First-principles data

We ran r²SCAN+rVV10 on Pb substituting for Sn (Pb_Sn) in Ag2MnSnS4 (silver manganese tin sulfide) [#82] (1 in 4) and found that its total spin magnetic moment of the cell is 0.000 Bohr magnetons and its largest single-site spin moment (m_max) is 4.259 Bohr magnetons.
We ran r²SCAN+rVV10 on a neutral Ni-on-Sb antisite in Ba3NiSb2O9 [P-3m1] (30-atom cell) and found that its total spin magnetic moment of the cell is 4.997 Bohr magnetons and its largest single-site spin moment (m_max) is 1.808 Bohr magnetons.
We ran DFT (r2SCAN) on Ni substituting for Cd in cinnabar CdTe [P3121] (8.33% Ni) (remark: doubtful) and found that its total spin magnetic moment of the cell is 2 Bohr magnetons and its largest single-site spin moment (m_max) is 1.339 Bohr magnetons.
When Se substituting for Cu (Se_Cu) in CuBC4N4 [#215] (1 in 4) is calculated with DFT (PBEsol), the total spin magnetic moment of the cell is 1 Bohr magnetons and the largest single-site spin moment (m_max) is 0.277 Bohr magnetons.
We ran WC on a neutral vacancy on the Ca sublattice (V_Ca) in a sheet of CaMnCl6 (calcium manganese chloride) (32-atom cell) and found that its total spin magnetic moment of the cell is 14 Bohr magnetons and its largest single-site spin moment (m_max) is 2.781 Bohr magnetons.
We ran DFT (PBEsol) on Sc substituting for Nb (Sc_Nb) in cation-ordered rocksalt Li3NbO4 (1 in 4) and found that its total spin magnetic moment of the cell is 2 Bohr magnetons and its largest single-site spin moment (m_max) is 0.390 Bohr magnetons.
We ran DFT (PBEsol) on neutral interstitial H (H_i) in CaCoS2O8 [#12] (36-atom cell) and found that its total spin magnetic moment of the cell is 8 Bohr magnetons and its largest single-site spin moment (m_max) is 2.356 Bohr magnetons.
When Zn substituting for Ni (Zn_Ni) in wolframite-type NiMoO4 (1 in 4) is calculated with DFT (r2SCAN) (remark: not the ground state), the total spin magnetic moment of the cell is 6 Bohr magnetons and the largest single-site spin moment (m_max) is 1.652 Bohr magnetons.
We ran hybrid DFT (HSE06) on a neutral Sb vacancy (next to 3 Al and 1 Ga) in Ga2AlSb3 [P63mc] (36-atom cell) (remark: doubtful) and found that its total spin magnetic moment of the cell is 1 Bohr magnetons.
We ran r²SCAN+D3(BJ)-ATM on Be substituting for Bi (Be_Bi) in Ba2BiTaO6 (barium bismuth tantalum oxide) [#148] (1 in 4) (remark: doubtful) and found that its total spin magnetic moment of the cell is 0.407 Bohr magnetons and its largest single-site spin moment (m_max) is 0.021 Bohr magnetons.
We ran hybrid DFT (HSE06) on Ca substituting for Mn (Ca_Mn) (5-fold site) in Mn3N2 (manganese nitride) [#139] (1 in 24) and found that its total spin magnetic moment of the cell is 3.939 Bohr magnetons and its largest single-site spin moment (m_max) is 3.801 Bohr magnetons.
When Fe substituting for Ni (Fe_Ni) in intermetallic BaNiGa2 [#63] (1 in 8) is calculated with r²SCAN+rVV10 (remark: doubtful), the total spin magnetic moment of the cell is 2.361 Bohr magnetons.
When a neutral Pt-on-Ge antisite in Ti3Pt3Ge2Si [Imm2] (36-atom cell) is calculated with r²SCAN+rVV10 (remark: doubtful: the moment doesn't fit the electron count, so bands are partly filled on this k-mesh), the total spin magnetic moment of the cell is 1.556 Bohr magnetons and the largest single-site spin moment (m_max) is 0.280 Bohr magnetons.
When a neutral Sb-on-Ga antisite defect (Sb_Ga) (site 2 of 6) in InGa6As4Sb3 [#1] (28-atom cell) is calculated with optB88-vdW, the total spin magnetic moment of the cell is 0.094 Bohr magnetons and the largest single-site spin moment (m_max) is 0.012 Bohr magnetons.
We ran DFT (r2SCAN) on a neutral Co-on-As antisite defect (Co_As) in CoAsO4 [#30] (48-atom cell) and found that its total spin magnetic moment of the cell is 2 Bohr magnetons and its largest single-site spin moment (m_max) is 0.320 Bohr magnetons.
We ran r²SCAN+D3(BJ) on a neutral Zn-on-Ge antisite defect (Zn_Ge) in ZnSnGe2O7 [#5] (33-atom cell) and found that its total spin magnetic moment of the cell is 2 Bohr magnetons and its largest single-site spin moment (m_max) is 0.738 Bohr magnetons.
We ran r²SCAN+D3(BJ) on Ag substituting for Ge (Ag_Ge) in orthorhombic CuGeO3 [#51] (1 in 8) (remark: not the ground state) and found that its total spin magnetic moment of the cell is 5 Bohr magnetons and its largest single-site spin moment (m_max) is 0.698 Bohr magnetons.
We ran HSE12s on Cr substituting for Al (Cr_Al) in D0c Pt3Al (1 in 8) (remark: doubtful) and found that its total spin magnetic moment of the cell is 3.372 Bohr magnetons.
When a neutral vacancy on the W sublattice (V_W) (site 3 of 3) in ordered WSe1.5Te0.5 [#187] (36-atom cell) is calculated with TM (remark: doubtful: the moment doesn't fit the electron count, so bands are partly filled on this k-mesh), the total spin magnetic moment of the cell is 1.208 Bohr magnetons and the largest single-site spin moment (m_max) is 0.107 Bohr magnetons.
When Fe substituting for Hf in 1T-HfS2 [P-3m1] (1 in 9) is calculated with DFT (r2SCAN), the total spin magnetic moment of the cell is 4 Bohr magnetons and the largest single-site spin moment (m_max) is 3.512 Bohr magnetons.
When Ga substituting for Zn in BeZnTe2 [I-42d] (1 in 8) is calculated with r²SCAN+D4 (remark: doubtful), the total spin magnetic moment of the cell is 0.111 Bohr magnetons and the largest single-site spin moment (m_max) is 0.030 Bohr magnetons.
We ran SCAN on Cl substituting for F (site 3 of 3) in CaVF5 [C2/c] (1 in 20) and found that its total spin magnetic moment of the cell is 8 Bohr magnetons and its largest single-site spin moment (m_max) is 1.826 Bohr magnetons.
When a neutral vacancy on the Zr sublattice (V_Zr) in CuZrBr6 (copper zirconium bromide) [#5] (32-atom cell) is calculated with r²SCAN+D3(BJ)-ATM, the total spin magnetic moment of the cell is 1.999 Bohr magnetons and the largest single-site spin moment (m_max) is 0.479 Bohr magnetons.
When Ba substituting for Rb (Ba_Rb) in RbCuO (rubidium copper oxide) [#139] (1 in 12) is calculated with r²SCAN+rVV10 (remark: doubtful: the moment doesn't fit the electron count, so bands are partly filled on this k-mesh), the total spin magnetic moment of the cell is 0.630 Bohr magnetons and the largest single-site spin moment (m_max) is 0.018 Bohr magnetons.
When Ga substituting for Au in Ba4SrAu [P21/m] (1 in 4) is calculated with MS-B86bl (remark: doubtful: the moment doesn't fit the electron count, so bands are partly filled on this k-mesh), the total spin magnetic moment of the cell is 0.500 Bohr magnetons and the largest single-site spin moment (m_max) is 0.044 Bohr magnetons.
We ran DFT (PBEsol) on a neutral vacancy on the Se sublattice (V_Se) in a sheet of ordered HfS1.6Se0.4 (30-atom cell) (remark: doubtful: the moment doesn't fit the electron count, so bands are partly filled on this k-mesh) and found that its total spin magnetic moment of the cell is 0.667 Bohr magnetons and its largest single-site spin moment (m_max) is 0.062 Bohr magnetons.
We ran DFT (LDA) on As substituting for C (As_C) in H3Sn2PCO3Cl2 [#2] (1 in 4) and found that its total spin magnetic moment of the cell is 1.001 Bohr magnetons and its largest single-site spin moment (m_max) is 0.188 Bohr magnetons.
When Cu substituting for Si in Si2N2O [Cmc21] (1 in 16) is calculated with r²SCAN+rVV10 (remark: doubtful: the cell isn't fully relaxed), the total spin magnetic moment of the cell is 3 Bohr magnetons and the largest single-site spin moment (m_max) is 0.963 Bohr magnetons.
We ran DFT (PBEsol) on Cu substituting for Pd (Cu_Pd) (site 2 of 2) in Ba2CaPd3O6 (barium calcium palladium oxide) [#69] (1 in 6) and found that its total spin magnetic moment of the cell is 1 Bohr magnetons and its largest single-site spin moment (m_max) is 0.514 Bohr magnetons.
We ran SCAN on neutral interstitial Li (Li_i) in Pb7S2Se2Te3 [#12] (42-atom cell) (remark: doubtful) and found that its total spin magnetic moment of the cell is 0.375 Bohr magnetons and its largest single-site spin moment (m_max) is 0.035 Bohr magnetons.
When Sc4Cu4PO7 [#187] (middle pair) is calculated with r²SCAN+rVV10, the total spin magnetic moment of the cell is 1.986 Bohr magnetons and the largest single-site spin moment (m_max) is 0.275 Bohr magnetons.
We ran DFT (r2SCAN) on a neutral O vacancy (site 2 of 5) in LiUBO5 [P21/c] (32-atom cell) (remark: doubtful: the moment doesn't fit the electron count, so bands are partly filled on this k-mesh) and found that its total spin magnetic moment of the cell is 1.215 Bohr magnetons and its largest single-site spin moment (m_max) is 1.483 Bohr magnetons.